First-principles data

Within HSE06@PBE, a w-boron nitride(11-20) slab in No. 186 (film thickness 7.7 Å) is found to have an ionization potential (IP) of 7.53 eV.